Computed values

r2SCAN+rVV10 gives Se0.61Te0.28As0.11 glass (remark: a learned potential made the glass; this method failed its lab check; its conductivities tend to be low) a thermal conductivity at 100 K from Allen-Feldman theory of 0.129 W/m·K, a thermal conductivity at 150 K from Allen-Feldman theory of 0.135 W/m·K, a thermal conductivity at 200 K from Allen-Feldman theory of 0.137 W/m·K, a thermal conductivity at 250 K from Allen-Feldman theory of 0.138 W/m·K, a thermal conductivity at 400 K from Allen-Feldman theory of 0.139 W/m·K and a thermal conductivity at 500 K from Allen-Feldman theory of 0.139 W/m·K.
r2SCAN+rVV10 predicts that Zr0.47Al0.29Ta0.24O1.98 glass (remark: a learned potential made the glass) has a density ρ of 5.75 g/cm3.
r2SCAN with HSE06's shift predicts that amorphous Ge41Te59 (remark: a learned potential made the glass; this method failed a lab check: Tauc gap, between like materials) has a calculated Tauc bandgap Eg of 0.403 eV.
r2SCAN+rVV10 gives silicon magnesium oxynitride glass (Si0.69Mg0.31O0.676N0.676) (remark: a learned potential made the glass) a harmonic heat capacity at 100 K of 0.223 J/(g K), a harmonic heat capacity at 150 K of 0.389 J/(g K), a harmonic heat capacity at 200 K of 0.534 J/(g K), a harmonic heat capacity at 250 K of 0.655 J/(g K), a harmonic heat capacity at room temperature of 0.755 J/(g K) and a harmonic heat capacity at 400 K of 0.900 J/(g K).